Calculations on LuO6SbZr [P312] (using the LaZrSbO6 cell parameters) with PBEsol yield an elastic stiffness c33 of 122.5 GPa, an elastic stiffness c44 of 48.71 GPa, a Poisson's ratio (Hill) of 0.253, a longitudinal sound speed in the polycrystalline material of 5.213 km/s, a transverse wave speed cT in a polycrystalline solid of 2.999 km/s and an elastic Debye temperature θD of 407.8 K. Calculations on RbYbSe2 [P63/mmc] (on the lattice of KYbSe2) with r2SCAN yield an elastic stiffness c33 of 90.49 GPa, an elastic stiffness c44 of 34.46 GPa, a Poisson's ratio (Hill) of 0.264, a longitudinal sound speed in the polycrystalline material of 3.873 km/s, a transverse wave speed cT in a polycrystalline solid of 2.193 km/s and an elastic Debye temperature θD of 239.1 K. With PBEsol, we obtain for intermetallic Y3NiAg2 [P4/mmm] an elastic stiffness c33 of 116.8 GPa, an elastic stiffness c44 of 33.77 GPa, a Poisson's ratio (Hill) of 0.321, a longitudinal sound speed in the polycrystalline material of 4.214 km/s, a transverse wave speed cT in a polycrystalline solid of 2.165 km/s and an elastic Debye temperature θD of 260.0 K. With PBEsol, we obtain for chromium iron nitride (Cr2FeN) [P63/mmc] an elastic stiffness c33 of 576.6 GPa, an elastic stiffness c44 of 110.2 GPa, a Poisson's ratio (Hill) of 0.297, a longitudinal sound speed in the polycrystalline material of 7.998 km/s, a transverse wave speed cT in a polycrystalline solid of 4.299 km/s and an elastic Debye temperature θD of 676.6 K.